hexagonal ZnO(0001)A/trigonal AgScSe<sub>2</sub>(10-10) | r2SCAN+rVV10 | work of separation 1.71 J/m² | shortest distance across 1.85 Å | interface dipole -0.592 eV
Im-3m Li(110) on Pnma Ni2Si(101), fit 4 | r2SCAN+rVV10 | work of separation 2.35 J/m² | shortest distance across 2.39 Å | contact potential -1.69 eV
Ba<sub>3</sub>Y<sub>4</sub>O<sub>9</sub> in R32, (01-15) face | r2SCAN meta-GGA | surface energy 1.02 J/m2
hexagonal Hf(10-10)/orthorhombic MgGeN<sub>2</sub>(100) | r2SCAN+rVV10 | shortest distance across 2.00 Å | interface dipole 0.298 eV